Y2CuAu (No. 11) by r²SCAN → resistivity at 300 K 43.5 μΩ cm